compound & symmetry & case & functional & remark & result & lab value \\
\hline
Li6CSe & P-6m2 & at 9 GPa & PBEsol+D3(BJ) & - & electronic density of states near the Fermi level (within about 0.2 eV) 0.099 states/eV per atom & - \\
K3P & #194 & - & GW (G0W0@PBE) & - & theoretical energy gap 0.48 eV & - \\
Zr2TiMoSi8 & P2 & - & PET-OMat-S (machine-learned potential) & - & volume 15.2 Å³ per atom & - \\
TiSnBa2O6 & #25 & lattice parameters set to Pb2SnTiO6 values & PBE & - & static relative permittivity 27.2 & - \\
Ni3Pt2Fe5 & #123 & -1% biaxial strain parallel to (001) & WC & - & electronic density of states near the Fermi level (within about 0.2 eV) 0.685 states/eV per atom; spin polarization near E_F -40.43 %; maximum spin magnetic moment on a single atom 2.695 μ_B & - \\
Zn3P2 & #206 & - & MACE-MPA-0 (machine-learned potential) & - & E_f -0.18 eV atom⁻¹ & Zn3P2 (P42/nmc): formation enthalpy -165.3 kJ/mol (298 K) \\
HfNBr & - & two-dimensional (2D) nanosheet & r2SCAN & - & CBM depth below vacuum 3.93 eV & - \\
NbVO4 & #119 & non-spin-polarized & PBEsol & doubtful & ΔE with respect to the FM-initialized state 233.2 meV per V atom & - \\
dhcp Al & - & - & PBEsol & - & density 2.757 g/cm3; mean NN distance 2.837 Å; unit-cell edge length a 2.837 Å; cell length c 9.328 Å; mean bond length between the Al site and its 12 nearest neighbours 2.843 Å & Al (Fm-3m): density 2.7 g/cm³ (cast) \\
Hg5CdS6 & #6 & -1.5% biaxial strain parallel to (001) & PBEsol & - & theoretical energy gap 0.00 eV & - \\
CdMgTe2 & #156 & +4.5% shear, axes [1-100] and [0001] & PBE & - & hole effective mass (harmonic mean over directions) 0.290 m0; strain-induced change in total energy 2.353 meV/atom; shear component of the stress tensor 0.471 GPa & - \\
Sn3HfO8 & #10 & - & PBE & - & volume 12.6 Å³ per atom & - \\
CdCaCl4 & - & two-dimensional (2D) nanosheet & PBE & - & theoretical energy gap 4.01 eV & - \\
Ru2NbZrSi2 & #6 & - & PBE & - & volume 15.4 Å³ per atom & - \\
SnGeSe4 & #164 & - & rVV10 & - & unit-cell edge length a 3.837 Å; cell length c 11.84 Å; density 5.578 g/cm3; mean NN distance 2.718 Å & - \\
MoMg2P2F & #187 & - & PBEsol & - & volume 16.8 Å³ per atom & - \\